| compound | space group | case | functional | calculated band gap [eV] |
|---|---|---|---|---|
| ScAlO3 | R3c | under 7.5 GPa pressure | r²SCAN | 5.38 |